Calculated properties

| crystal | case | functional | remark | result |
|---|---|---|---|---|
| a-HfO$_2$ slab with 6.7 surface OH per nm² | reaction O-H* + Y(MeCp)3 → O-Y(MeCp)2* + MeCpH (Y(MeCp)3 = tris(methylcyclopentadienyl)yttrium), 1.19 nm² supercell, gas pressure 10 Pa | transition-state theory on optB88-vdW//r2SCAN+rVV10 | r2SCAN+rVV10 missed its lab check on sticking probabilities; a lower path may exist; one patch of a glass that a learned potential made | lg(k$_{rev}$/s⁻¹), T = 250 °C 9.5; log10 γ (γ = reaction probability per collision) at 250 °C 0.0 |
| bare (100) face of TiN | reaction C2H5S2* → C2H4 + HS* + S* at a full inhibitor layer of 1,2-ethanedithiol (bound by ethanedithiol → C2H5S2* + ½ H2; 3.4 per nm²), 1.78 nm² supercell | transition-state theory on rev-vdW-DF2//r2SCAN+rVV10 | r2SCAN+rVV10 missed its lab check on layers' densities and losses; a structure isn't fully relaxed; other bonds change too; the products may lie far above their lowest places; the reference surface relaxed to a lower form; with estimated vibrations | lg(k$_{rev}$/s⁻¹), T = 250 °C 2.2 |
| clean tungsten (110) surface | reaction Hf(NMe2)4 → C8H23HfN4* + H* (by C-H scission; Hf(NMe2)4 = tetrakis(dimethylamido)hafnium) at a full inhibitor layer of pinacolborane (bound by HBpin → BC6H12O2* + ½ H2; 2.7 per nm²), less one molecule per cell,, 1.48 nm² supercell, gas pressure 10 Pa | transition-state theory on rev-vdW-DF2//r2SCAN+rVV10 | not checked against measurements; other bonds change too; with estimated vibrations | lg(k$_{rev}$/s⁻¹), T = 250 °C 0.3 |
| clean ruthenium (0001) surface | reaction Hf(NMe2)4 → C8H23HfN4* + H* (by C-H scission; Hf(NMe2)4 = tetrakis(dimethylamido)hafnium) at a full inhibitor layer of CF3C2H4SH (bound by CF3C2H4SH → C3H4SF3* + ½ H2; 5.7 per nm²), less one molecule per cell,, 1.57 nm² supercell, gas pressure 10 Pa | transition-state theory on rev-vdW-DF2//r2SCAN+rVV10 | not checked against measurements; a product has no bond to the surface, and might desorb; an unconfirmed saddle; the reference layer relaxed to a lower form; with estimated vibrations | lg(k$_{rev}$/s⁻¹), T = 250 °C 1.1 |